cobalt monosilicide (P2₁3), (310) surface, outer planes as cut: Si/Si/Co/Si at depths of 0.0/0.2/0.3/0.6 Å by RPBE//rev-vdW-DF2 (remark: not checked against measurements) -> surface energy (at mid-range chemical potentials) 1.9 J/m2
N_O in an amorphous-HfO₂ stack between TaN(001) electrodes carrying 4.8×10¹⁴ additional O per cm², 3-fold Hf-coordinated site in a-HfO₂, 9.0 Å from the electrode's outermost plane at interface 1, 8.0×10¹³ cm⁻² by HSE06 (remark: one site in one model; not checked against measurements) -> formation energy at the electrode's Fermi level (against N2 molecules and O2 molecules) 3.60 eV
the reaction Ru(C2H5)Cp(CO)* → RuCp(CO)* + C2H5* on Ru(0001) by rev-vdW-DF2 -> Ru-C distance in the transition state (breaking bond) 2.35 Å, magnitude of the transition state's imaginary frequency (rigid slab) 205 cm-1, net Bader charge on the adsorbate in the transition state -0.43 e, zero-point correction to the forward barrier -0.05 eV
gas-phase reaction e + W(C₆H₆)(CO)₂ → CO⁺ + W(C₆H₆)(CO) + 2e by PBE0-D3(BJ)//ωB97X-D3(BJ) (remark: not checked against measurements) -> thermochemical threshold energy at 0 K 16.60 eV
reaction SiI2N(C(CH3)(NCH3))(CH3)* → SiIN(C(CH3)(NCH3))(CH3)* + I* on Sc/Si-terminated ScSi(010) (axes c < a < b) by RPBE//rev-vdW-DF2 (remark: not checked against measurements; the program warned about an electronic state) -> reaction energy (each species adsorbed separately) -2.10 eV
V3CAs (Cmcm), r2SCAN structure, axes a < c < b by HSE06 -> ballistic conductance per area (across the (111) plane) 0.609 ×10¹⁵ S/m²
a-InZnO (In:Zn = 5:1), O atom (bonded to 3 In and 1 Zn; 2.82 Å from the defect) at an O vacancy holding one H (charge +1; as H on metal; the missing O was bonded to 4 In; nearest metals In at 2.2 Å, In at 2.3 Å, In at 2.5 Å, In at 2.7 Å and Zn at 2.9 Å) by HSE06 on r2SCAN geometries (remark: such values missed their lab check; a learned potential made the glass; the sign means little, as η is near 1) -> quadrupole coupling C_Q of ¹⁷O -2.04 MHz
zinc-blende boron phosphide, Ge substituting for P, in the q = -1 charge state by PBEsol (partly with r2SCAN force constants) + T-matrix (remark: not checked against measurements) -> resonant phonon-scattering frequency 5.4 THz
one Au atom on free-standing graphene with a divacancy whose 4 rim atoms each carry one H by RPBE on r2SCAN+rVV10 geometries (remark: the same calculation in r2SCAN+rVV10 missed its lab check) -> binding energy (at its deepest site, against the free atom, positive if bound) 0.36 eV, energy relative to the free atom (at the transition state for passing through) 2.02 eV, energy relative to an adatom on the pristine sheet (at its deepest site) -0.57 eV, energy relative to an adatom on the pristine sheet (at the transition state for passing through) 1.81 eV
D0a MoNi₃, with b the longer of the a and b axes by RPBE (remark: not checked against measurements) -> Fermi surface area summed over both spins 28.8 Å⁻², mean Fermi velocity 2.90 ×10⁵ m/s, density of states at the Fermi level 0.889 states/(eV atom)
dissociation of an isolated CHCl₂I molecule into CCl₂I and H⁻ upon capture of a free electron by PBE0-D3(BJ)//ωB97X-D3(BJ) (remark: not checked against measurements) -> thermochemical threshold energy at 0 K 3.13 eV
titanium monosilicide (Pnma), random substitution of titanium by silicon, concentration 6% on the titanium sublattice, 3.1 per 100 sites overall by LDA on PBEsol geometries -> density of states at the Fermi level 0.41 states/(eV atom)
single H₂O molecule on freestanding graphene with a pore formed by removing one six-carbon ring and substituting N for the 6 edge atoms by rev-vdW-DF2 on r2SCAN+rVV10 geometries (remark: r2SCAN+rVV10 missed its lab check on the few such cases measured; may not be converged; one such state, which may not be the lowest) -> energy relative to the free gas (dissociated and chemisorbed) -0.060 eV
amorphous In-Ga oxide (In:Ga = 1:1), H atom (neighbours In at 1.77 Å (which has 4 O), In at 1.91 Å (5 O); nearest O at 2.34 and 2.67 Å) at an O vacancy holding one H (charge 0; as H on metal; the missing O was bonded to 3 In and 1 Ga; nearest metals In at 1.6 Å, Ga at 2.2 Å, In at 2.3 Å, In at 3.3 Å and Ga at 3.6 Å) by r²SCAN (remark: not checked against measurements; a learned potential made the glass; this form is never the stable one in HSE06) -> isotropic ¹H hyperfine coupling 14.6 MHz, principal ¹H hyperfine value (smallest in size) 13.1 MHz, principal ¹H hyperfine value (middle in size) 13.7 MHz, principal ¹H hyperfine value (largest in size) 16.9 MHz
Y-doped ferroelectric orthorhombic HfO₂ (Pca2_1, 12.5% of cation sites) with charge-compensating vacancies on 3.12% of the O sites and the dopants successively filling adjacent cation planes perpendicular to the a axis, crossing pathway (O through the cation planes, via Pbcm), uniform ferroelectric switching in a Hf₂₈Y₄O₆₂ supercell at zero stress by r²SCAN (remark: not checked against measurements) -> energy of the reversed state relative to the start, with the dopants left in place 36.4 meV per formula unit, spontaneous polarization (half the charge switched along c) 68.7 μC/cm²
the reaction AlH(hfac)* → AlH* + hfac* on Al-terminated θ-CuAl2(001), hfac: hexafluoroacetylacetonate by harmonic transition-state theory on rev-vdW-DF2 (remark: this method missed its lab check on barriers; the surface itself rearranges; the barrier may be too low, as DFT didn't follow the whole path; DFT didn't follow the whole path) -> log10 of the backward rate constant in s⁻¹ (300 °C, per site at unit coverages) 2.8
initially bare Cu(111), after adsorbing 18.2 O per nm², 0.66 nm² cell by r2SCAN+rVV10 (remark: a rebuilt layer, which a real surface needn't reach; r2SCAN+rVV10's magnetism here may be an artefact) -> number of broken back bonds in the cell 45
gaseous ZrCl4(NHMe2)⁺, doublet, in loosely held pieces, cation of: tetrachloro(dimethylamine)zirconium by ωB97X-D3(BJ) -> Hirshfeld charge on the Zr atom 0.66 e, least positive Hirshfeld charge on one Cl atom -0.16 e, most positive Hirshfeld charge on one Cl atom -0.10 e, Hirshfeld spin population on the Zr atom 0.00, lowest Hirshfeld spin population on one Cl atom 0.00, highest Hirshfeld spin population on one Cl atom 0.01
splitting of CH₂CHCHCO* into co-products CH₂CHCH* and CO* on the (211) face of iridium by harmonic transition-state theory on RPBE//rev-vdW-DF2 (remark: the saddle is mainly another motion than the bond's breaking) -> log10 of the forward rate constant in s⁻¹ (200 °C) 8.4, log10 of the forward rate constant in s⁻¹ (300 °C) 9.0, log10 of the forward rate constant in s⁻¹ (400 °C) 9.5, log10 of the backward rate constant in s⁻¹ (300 °C, per site at unit coverages) -1.3, log10 of the reaction probability per collision from the gas (300 °C) 0.0
the gas-phase dissociative electron attachment e⁻ + RuMe4 → RuMe3⁻ + CH3 by ωB97M-V//ωB97X-D3(BJ) (remark: not checked against measurements) -> thermochemical threshold energy at 0 K 1.68 eV
gaseous (1,5-cyclooctadiene)(ethylcyclopentadienyl)iridium (Ir(EtCp)(cod)), C atom (bonded to 3 H and C), isolated gas-phase molecule by PBEsol ΔSCF on r2SCAN+rVV10 geometries (remark: its lab check passed, but lacked some of these elements) -> core-level C 1s binding energy (from the vacuum level, calibrated to one measured line) 290.37 eV, core-level C 1s binding-energy shift (relative to C bonded to 4 H in gaseous CH4) -0.47 eV
SiMe3(NEt2) adsorbed on bare β-Mo2N(001), molecular adsorbate, areal density 0.69 nm⁻² by vdW-DF2 (remark: the same calculation in r2SCAN+rVV10 missed its lab check; the surface is metastable, as it has a lower form) -> adsorption energy (negative if bound) -0.67 eV
magnesium oxide (Fm3̄m), Se substituting for O, charge-neutral by r2SCAN + T-matrix and Boltzmann transport (remark: this method missed its lab check) -> lattice thermal conductivity at 300 K (1e17 defects/cm³) 53.7 W/(m K), lattice thermal conductivity at 300 K (1e18 defects/cm³) 53.4 W/(m K), lattice thermal conductivity at 300 K (1e19 defects/cm³) 50.4 W/(m K), lattice thermal conductivity at 300 K (1e20 defects/cm³) 37.2 W/(m K), lattice thermal conductivity at 300 K (1e21 defects/cm³) 17.8 W/(m K)
amorphous SiO2 with 4.1 OH per nm², F atom (bonded to Si; accepting an H bond from O) of intact adsorbed SiF2, coverage 0.69 per nm² by r2SCAN ΔSCF on r2SCAN+rVV10 geometries (remark: not checked against measurements; one small patch, and a learned potential made the glass; the surface is metastable, as it has a lower form; at best metastable, as a reacted form is lower) -> core-level F 1s binding-energy shift (relative to F bonded to Si in gaseous SiF2) -1.80 eV, initial-state part of the F 1s shift (relative to F bonded to Si in gaseous SiF2) -0.69 eV, final-state (screening) part of the F 1s shift (relative to F bonded to Si in gaseous SiF2) -1.11 eV
thermal atomic layer deposition of IrSi on the silicon-terminated IrSi(011) surface (lattice parameters b < a < c) from Ir(CH₂CHCH₂)₃ followed by SiH₄ and then H₂, doses: 10 Pa for 2 s then 100 Pa for 10 s then 100 Pa for 10 s, with 5 s purges by a mean-field microkinetic model on rev-vdW-DF2 (worse than guessing on published processes) (remark: this model missed its lab check; growth from the precursor alone may be false; the model has no sink for the precursor's carbon, so any that stays limits growth; no growth of IrSi; that may be false, as this functional puts deposition too far uphill) -> net Ir growth per cycle (100 °C) 0.00 atoms/nm², net Si growth per cycle (100 °C) 0.00 atoms/nm²
amorphous InGaZnO4 (cooled at 270 K/ps), In atom (with a share of the trapped electrons; neighbours O at 2.10, 2.11, 2.17 and 2.18 Å; nearest metal In at 2.86 Å; 2.38 Å from the defect) at an O vacancy holding one H (charge -1; as H on metal; the missing O was bonded to 2 In and 1 Ga; nearest metals In at 1.8 Å, Ga at 2.1 Å, In at 2.4 Å, In at 3.5 Å and Ga at 3.5 Å) by LAK ΔSCF on r2SCAN geometries (remark: not checked against measurements; a learned potential made the glass; it may ionize in a larger cell; metals trap two of the electrons, and in HSE06 such forms are almost never as stable as charge +1; without the cell's charged background, about 0.2 eV higher per unit of positive charge) -> core-level In 3d binding-energy shift (relative to its element's mean in the defect-free film) -0.68 eV
wurtzite aluminum nitride, C substituting for N, charge 0, spin 1/2, about Cs symmetry, nucleus: C with 4 Al at 1.93 to 2.03 Å, part of the defect and with the most spin by r2SCAN on HSE06 geometries (remark: in a test radical the isotropic part was over 25% off the all-electron value) -> isotropic ¹³C hyperfine coupling a 62.1 MHz, axial ¹³C hyperfine coupling b (A∥ = a + 2b) 55.3 MHz
aqueous Si(OH)2-Si on an edge of a ten-atom cage cut from silicon and capped with H, as on a (100) face, prior to attack on the bond marked by the dash by B3LYP-D4/C-PCM -> Si-Si distance (bond to the leaving group) 2.355 Å
gas-phase reaction SiF3(SH) → SiF3 + SH by a collision-limit estimate on ωB97M-V//PBE0-D3(BJ) (remark: not checked against measurements) -> log10 of an upper bound on the high-pressure rate constant in s⁻¹ (200 °C) -27.8, log10 of an upper bound on the high-pressure rate constant in s⁻¹ (300 °C) -19.9, log10 of an upper bound on the high-pressure rate constant in s⁻¹ (400 °C) -14.4
aqueous conversion of [Ca(OH)(H2O)6]⁺ (capped trigonal prismatic, singlet) to [Ca(OH)(H2O)5]⁺ (octahedral, singlet), atom balance closed with H2O(liq) by PBE0-D3(BJ)/SMD//B3LYP-D4 with no outer waters (remark: not checked against measurements) -> standard Gibbs energy change at 25 °C -4.0 kJ/mol
a-In–Ga–Zn–O with cation ratio In:Ga:Zn = 2:1:1, O atom (bonded to 3 In and 1 Zn; 3.10 Å from the defect) at interstitial H (charge -1; as H on metal; nearest metals Zn at 1.6 Å, In at 1.8 Å, In at 3.2 Å, In at 3.4 Å and Ga at 3.5 Å) by r²SCAN (remark: such values missed their lab check; a learned potential made the glass; usually not the lowest form at this charge; includes a lasting rearrangement of the glass) -> quadrupole coupling C_Q of ¹⁷O 1.84 MHz, field-gradient asymmetry η 0.71
a C vacancy near the interface of SiO2 on 4H-SiC(11-20), 0.8 Å into the 4H-SiC from interface 2, at a site bonded to 1 O + 3 Si by r²SCAN (remark: one site in one model; a metastable level in HSE06; the defect moves or rebonds away from this site; includes a wider rearrangement of the stack; the same calculation in HSE06 missed its lab check) -> transition level above valence band of 4H-SiC (+1/0) 1.71 eV